First-principles data

* Si(001)-(2×1):H surface, apart from the reacting sites, reaction Si3H8(g) → Si2H5* + SiH3* (dissociative adsorption) at neighbouring atoms of two dimers in one row (bare Si and bare Si), 2.36 nm² surface cell: r2SCAN+rVV10 zero-point correction to the activation barrier (from the adsorbed state) -0.01 eV, zero-point correction to the transition-state energy (relative to the separated reactants) 0.00 eV, zero-point correction to the adsorption energy before reaction 0.02 eV, zero-point correction to the reaction energy (from the separated reactants to the product) 0.06 eV
* α-quartz SiO2(0001) with 9.7 geminal silanols per nm², etch step (*O)2Si(OH)2 + HF(g) → (*O)SiF(OH)2 + *OH (HF breaking the Si-O back bond, with a neighbouring group of the surface as the proton's relay), 1.44 nm² cell: r2SCAN+rVV10 zero-point correction to the activation barrier (from the adsorbed state) -0.08 eV, zero-point correction to the transition-state energy (relative to the separated reactants) 0.00 eV, zero-point correction to the adsorption energy before reaction 0.08 eV, zero-point correction to the reaction energy (from the separated reactants to the product) 0.07 eV
* Si0.5Ge0.5(100)(2×1) with one Cl per dimer atom, etch step (*Si)SiCl3 → *SiCl + SiCl2(g) (SiCl2 leaving; once the site has reacted with 2 HCl), 1.22 nm² surface cell: r2SCAN+rVV10 (remark: includes the strain of a crowded layer; one random arrangement of the alloy) zero-point correction to the activation barrier -0.03 eV, zero-point correction to the reaction energy (to the separated products) -0.06 eV